DFT results

non-crystalline InGaZnO4 formed by cooling at 3 kelvin per picosecond, In atom (neighbours O at 2.10, 2.17, 2.20, 2.20 and 2.48 Å; nearest metal Ga at 2.93 Å; 1.89 Å from the defect) at an O vacancy (charge +1; the missing O was bonded to 2 In and 1 Ga; nearest metals Ga at 1.7 Å, In at 1.9 Å, In at 2.4 Å, Zn at 3.2 Å and Zn at 3.3 Å) by HSE06 on r2SCAN geometries (remark: a learned potential made the glass; this form is never the stable one in HSE06) => integrated s spin density within the atom's PAW sphere 0.042 electrons, atomic p spin population (PAW sphere) 0.047 electrons, l = 2 spin population in the atom's PAW augmentation sphere 0.017 electrons